First-principles data

compound & space group & case & functional & remark & electron effective mass m* [m_0] \\
\hline
pyrochlore Bi2Sn2O7 & Fd-3m & - & HLE16 & doubtful & 7.78 \\
LaO₆Sc₃ & No. 44 & +0.5% (010) biaxial strain & mBJ & doubtful & 7.27 \\
aluminum nitride & - & shear strain of +4.5% between the [11̄00] and [112̄0] directions & HSEsol & - & 0.30 \\
Al₃B₂GaN₆ & No. 156 & - & WC & doubtful & 0.41 \\
Ba5Se4Te & I4/m & - & r²SCAN & doubtful & 0.42 \\
Sc3BiO7 & Cmcm & - & GGA-PBEsol & - & 0.67 \\
BrCdCl₂K & No. 123 & - & r²SCAN & - & 0.25 \\
B₂CaF₂O₃ & No. 157 & same cell size and shape as SrB₂O₃F₂ & GGA-PBEsol & - & 0.60 \\
F₆InLi₂Rb & No. 148 & - & r²SCAN & - & 0.69 \\
In₃N₇Sc₄ & No. 139 & - & DFT-LDA & - & 0.29 \\
Al₂As₃Ga₂P & No. 156 & -1% strain applied along the [0001] axis & SCAN & - & 0.16 \\
CsLuCl2Br2 & R3m & - & GGA-PBEsol & doubtful & 1.50 \\
polar orthorhombic zirconia & - & shear strain of +4.5% between the [010] and [100] directions & HSE & - & 1.80 \\
MgPbS₃SeSn₂ & No. 8 & same cell size and shape as PbCdSn₂SeS₃ & MGGAC & - & 0.32 \\
CGa₂S & No. 122 & - & GGA-PBEsol & - & 0.35 \\
spinel zinc gallate & - & +1.6% [001] uniaxial strain, lateral dimensions fixed & HSE & - & 0.27 \\